First-principles data

| Compound | Functional | Result |
|---|---|---|
| structure with chemical formula CHClI2 | VASP (PBE-TS) | U_latt 65.1 kJ mol⁻¹; molar vol. 85.7 cm³/mol |
| structure with chemical formula CH2Br2 | VASP (PBE-MBD) | U_latt 41.0 kJ mol⁻¹; molar vol. 59.5 cm³/mol; density 2.92 g/cm3 |
| structure with chemical formula CH2ClI | VASP (vdW-DF2) | U_latt 59.2 kJ mol⁻¹ |
| SiHFBr2 | r2SCAN-D4 | U_latt 42.4 kJ mol⁻¹; molar vol. 72.8 cm³/mol; density 2.86 g/cm3 |
| structure with chemical formula CH2Cl(CH3) | Quantum ESPRESSO (B86bPBE-XDM) | U_latt 37.9 kJ mol⁻¹; molar vol. 51.2 cm³/mol; density 1.26 g/cm3 |
| structure with chemical formula SiCl4 | r2SCAN-D4 | U_latt 44.3 kJ mol⁻¹; density 1.99 g/cm3 |
| structure with chemical formula CH3(CN) | VASP (vdW-DF2) | U_latt 56.8 kJ mol⁻¹; molar vol. 38.1 cm³/mol; density 1.08 g/cm3 |
| structure with chemical formula SiH2Br(CH3) | VASP (PBE-MBD) | U_latt 41.5 kJ mol⁻¹; molar vol. 67.2 cm³/mol |
| structure with chemical formula CHBr2(CH3) | VASP (PBE-TS) | U_latt 54.2 kJ mol⁻¹; molar vol. 74.2 cm³/mol |
| CH2(CN)2 | r2SCAN-D4 | U_latt 80.0 kJ mol⁻¹; molar vol. 52.8 cm³/mol; density 1.25 g/cm3 |
| structure with chemical formula SiHFClI | Quantum ESPRESSO (B86bPBE-XDM) | U_latt 42.0 kJ mol⁻¹; molar vol. 74.1 cm³/mol; density 2.84 g/cm3 |
| CH3I | Our DFT code (rVV10) | U_latt 55.2 kJ mol⁻¹; molar vol. 45.3 cm³/mol; density 3.13 g/cm3 |
| SiH2BrI | r2SCAN-D4 | U_latt 49.4 kJ mol⁻¹; molar vol. 72.6 cm³/mol; density 3.26 g/cm3 |
| structure with chemical formula SnHClBr(CH3) | VASP (PBE-MBD) | U_latt 63.4 kJ mol⁻¹; molar vol. 85.9 cm³/mol |
| structure with chemical formula SiHCl3 | r2SCAN-D4 | U_latt 39.6 kJ mol⁻¹; density 1.83 g/cm3 |
| structure with chemical formula SnHCl3 | VASP (PBE-MBD) | U_latt 50.3 kJ mol⁻¹; molar vol. 82.4 cm³/mol |
| CF2(CN)2 | VASP (vdW-DF2) | U_latt 51.8 kJ mol⁻¹; density 1.65 g/cm3 |